First-principles data

a single W adatom on the Cu(100) surface whose outermost layer is one-quarter Ag was studied in transition-state theory on PBEsol with r2SCAN+rVV10's prefactor (remark: not checked against measurements; the adatom is metastable, as it's lower once it enters or rearranges the surface; the added element's arrangement is assumed; the prefactor is assumed, and may be tenfold off), where its site-exchange rate per path with a top-layer atom, 25 °C equals 7.4e+06 s⁻¹, its site-exchange rate per path with a top-layer atom, 100 °C equals 1e+08 s⁻¹, its site-exchange rate per path with a top-layer atom, 250 °C equals 2e+09 s⁻¹ and its site-exchange rate per path with a top-layer atom, 400 °C equals 1e+10 s⁻¹. An In atom (bonded to 5 O; 2.06 Å from the defect) at an O vacancy (charge +2; the missing O was bonded to 1 In, 1 Ga and 1 Zn; nearest metals In at 2.1 Å, Ga at 2.1 Å, Zn at 2.4 Å, In at 3.2 Å and Ga at 3.3 Å) in amorphous In-Ga-Zn oxide (In:Ga:Zn = 3:1:1) was studied in r²SCAN (remark: such values missed their lab check, which had only other elements; a learned potential made the glass), where its indium-115 quadrupolar coupling C_Q equals 136 MHz and its η_Q equals 0.49. the elementary step CCCCC* → CCC* + C2* over Al/Cu-terminated CuAl2(101) (θ phase) was studied in r2SCAN+rVV10//rev-vdW-DF2 (remark: the same calculation in rev-vdW-DF2 missed its lab check; the surface itself rearranges), where its E_TS − E_IS, with the adsorbed reactant as initial state equals 1.60 eV. O_i in amorphous InGaZnO4 (at a site where it rests at charge 0 as a peroxide ion, with O bonded to Ga at 2.00 Å, Zn at 2.28 Å, and O bonded to Ga at 1.93 Å, Zn at 2.14 Å, In at 2.43 Å) was studied in r²SCAN (remark: a learned potential made the glass; not checked against measurements, and a related check on crystals missed; a single hole may be bound too weakly; one site in one model), where its (-/0) CTL below the CBM equals 0.90 eV, its (2-/-) CTL below the CBM equals 0.88 eV, its (-/0) CTL above the VBM equals 0.35 eV and its (2-/-) CTL above the VBM equals 0.37 eV. Within harmonic transition-state theory on r2SCAN+rVV10//rev-vdW-DF2, the reaction Al(N(CH3)2)(Cp)* → Al(N(CH3)2)* + (Cp)* on Al/Ir-terminated IrAl(110) (remark: the same calculation in rev-vdW-DF2 missed its lab check on barriers; an adsorbate's ring lies on the surface, and has nearly left its metal) is found to have a log10 of the rate constant of the forward reaction in s⁻¹ at 200 °C of 8.2, a log10 of the rate constant of the forward reaction in s⁻¹ at 300 °C of 9.2 and a log10 of the rate constant of the forward reaction in s⁻¹ at 400 °C of 9.9. Within rev-vdW-DF2//r2SCAN+rVV10, the reaction O-AlMeCl* + OH → O-AlCl(CH2)* + H2O (hydrogen abstraction by a radical; following O-H* + AlMe2Cl → O-AlMeCl* + CH4; the grafted Al is bonded to one O and one OH of the surface) on α-cristobalite SiO2(101) at a hydroxyl coverage of 4.9 nm⁻² (one OH per silanol Si) (1.63 nm² cell) (remark: not checked against measurements) is found to have an energy of reaction ΔE_r (reactants and products both separated) of -0.86 eV, an energy change on going from infinitely separated reactants to surface-bound products, before any desorb of -1.21 eV and a desorption energy E_des of the gaseous product of 0.36 eV. Within HSE06 on r2SCAN geometries, an O atom (bonded to 2 In, 1 Ga and 1 Zn; 3.91 Å from the defect) at interstitial H (charge -1; as H on metal; nearest metals Zn at 1.7 Å, Zn at 1.7 Å, In at 3.2 Å, In at 3.2 Å and Zn at 3.5 Å) in amorphous 2:1:2 indium-gallium-zinc oxide (remark: such values missed their lab check; a learned potential made the glass; usually not the lowest form at this charge) is found to have a C_Q (e²qQ/h) of ¹⁷O of -3.83 MHz. MoF5 adsorbed on Mo(110) precovered with 10.7 O per nm² (1.12 nm² cell) was studied in rev-vdW-DF2 (remark: the layer rearranges into a higher form than its reference, and a lower one may exist; an adsorbed state may be short-lived; it may split as it lands; the layer has a lower arrangement that the search missed), where its minimum Mo(ads)-Mo(surf) bond distance equals 2.79 Å, its closest F(ads)–Mo(surf) contact equals 2.15 Å and its longest intra-adsorbate Mo-F bond length equals 2.27 Å.